Simulation summary

We ran PBEsol on S on the C site (S_C) in RhTi2C (R-3m, #166) (1 out of 7) and found that its energy of substitution is -0.22 eV. When a neutral missing Cs atom (v_Cs) (9-fold site) in SnCs3PSe7 (P-1, #2) (24-atom supercell, referenced to the pure elements) is calculated with LDA (remark: doubtful: it includes the strain energy of another functional's geometry), the formation energy E_f is 3.89 eV. When a neutral missing Co atom (v_Co) in Ni2CoFe (P4/mmm, #123) (32-atom supercell, referenced to the pure elements) is calculated with r2SCAN (remark: doubtful: it includes the strain energy of another functional's geometry), the formation energy E_f is 1.75 eV. When ordered BaSe0.25Te0.75 (Pmmm, #47) is calculated with r2SCANh, the computed largest energy gap near the Fermi level is 2.478 eV and the computed occupied-unoccupied gap is 2.478 eV. We ran PET-MAD-S 1.6 (machine-learned potential) on the (110) surface of Sc5Sb4S (I4/mmm) (11.4 Å film) and found that its E_surf is 0.46 J m-2. We ran r2SCAN+rVV10 on 14H-PbI2 (P3m1) and found that its lattice parameter a is 4.560 Å, its c-axis lattice parameter is 49.39 Å, its mass per unit volume is 6.024 g/cm^3, its mean nearest-neighbour distance is 3.236 Å and its average interlayer spacing is 7.056 Å. When PbI2 (hexagonal, P-3m1) is measured, the density is 6160 kg/m³ (298 K). We ran revPBE0 on Sn3Ge11Si2 (P3m1) (remark: doubtful) and found that its computed largest energy gap near the Fermi level is 0.546 eV and its computed occupied-unoccupied gap is 0.546 eV. When a neutral missing In atom (v_In) (site 1 of 2) in In4TlI5 (Immm, #71) (30-atom supercell, referenced to the pure elements) is calculated with HSE06 (remark: doubtful: it includes the strain energy of another functional's geometry), the formation energy E_f is 0.90 eV. When Mn substituting for Ni (next to 4 Fe and 8 Ni) in FePtPdNi5 (P4/mmm) (1 in 20) is calculated with PBEsol, the energy of substitution is 0.13 eV. We ran r2SCAN on Al6Pt3Pd5La2 (Pm, #6) and found that its reflectance R at λ = 589 nm is 60.34 %, its n at 589 nm is 1.776, its extinction coefficient at 589 nm is 3.195 and its extinction coefficient at 193 nm is 1.574. We ran HSE06 on Ga3Ni (P42/mnm, #136) and found that its DOS near E_F (about ±0.4 eV) is 0.333 states/eV per atom. When Ga on the As site (Ga_As) (4-fold site) in PdCaAs2 (P21/m, #11) (1 out of 16) is calculated with r2SCAN, the lattice parameter a is 4.242 Å, the length of lattice vector b is 4.659 Å, the c-axis lattice parameter is 8.666 Å, the average distance from the impurity site to the 4 nearest atoms is 2.515 Å and the change in cell volume per atom is -0.468 %.